HSE06+BSE predicts that CH5NO2 in Pc (pressure: 2 GPa) has a binding energy of the lowest direct exciton of 3.355 eV and a refractive index at 589 nm with excitons of 1.631.

DFT (r2SCAN) predicts that Zr2TaNbGe2 in Immm ((001) biaxial strain, ε = -1.2%) (remark: doubtful: the average over energy may be far from the value at the Fermi level itself, and can even change the other way) has a density of states within about 0.2 eV of the Fermi level of 0.438 states/eV per atom.

DFT (r2SCAN) predicts that YAsO4 in P2_1/c has a density of 5.736 g/cm³, a mean distance to the nearest neighbour of 1.866 Å, a lattice constant a of 5.189 Å, a lattice constant b of 4.978 Å, a lattice constant c of 5.179 Å and a β of the conventional cell of 99.60 °. In experiments on YAsO4 (chernovite, I41/amd), the density is 4.87 g/cm³.

rVV10 predicts that GeCl3F3Si in C2/m (pressure: 3 GPa) has a volume of 20 Å³ per atom.

B1WC gives LiZn2GaS4 in I-42m ((100) biaxial strain, ε = -1.6%) a calculated smallest direct gap of 3.577 eV.

DFT (r2SCAN) gives Hf4NbC3N2 in R-3m a formation energy of -1.5 eV per atom.

hybrid DFT (HSE06) gives Pr2Zr2O5S2 in I4/mmm ((001) biaxial strain, ε = +3%) a calculated band gap of 3.3 eV.

DFT (r2SCAN) gives K2NiPbO4 in P2/m (spins alternating (100) planes) a density of 6.070 g/cm³ and a mean distance to the nearest neighbour of 2.264 Å.

DFT-PBEsol predicts that MnFePtNi5 in P4/mmm (constrained to the MnFeCoNi5 lattice) has a mean distance to the nearest neighbour of 2.446 Å and a mean distance from the Pt site to its 12 nearest neighbours of 2.499 Å.

DFT-PBEsol predicts that Ti4GaSn in P-6m2 ((0001) biaxial strain, ε = +1%) has a volume of 17 Å³ per atom.

rev-vdW-DF2 predicts that SnMo3S2Te6 in P3m1 has a volume of 24 Å³ per atom.

r²SCAN+D3(BJ)-ATM+SOC predicts that La5Cd2Sn in I4/mcm ((001) biaxial strain, ε = -1.2%) has a density of states within about 0.4 eV of the Fermi level of 1.195 states/eV per atom.

r²SCAN+rVV10 predicts that Si7Ge5 in Cm has a density of states within about 0.4 eV of the Fermi level of 0.310 states/eV per atom.

DFT-PBEsol gives Ti2FeGa in F-43m (constrained to the Mn2FeGa lattice) a bulk modulus of 307 GPa.

PBEsol+D3(BJ) predicts that ZnSiPAs in Cc has a formation energy of -0.2 eV per atom.

MACE-MPA-0+D3(BJ) (machine-learned potential) gives ScAl2Ga2N5 in I-4m2 a shear modulus (Hill average) of 74.85 GPa, a Young's modulus (Hill average) of 195.6 GPa, an elastic constant C11 of 331.3 GPa, an elastic constant C12 of 45.71 GPa, an elastic constant C13 of 139.5 GPa and an elastic constant C33 of 210.0 GPa.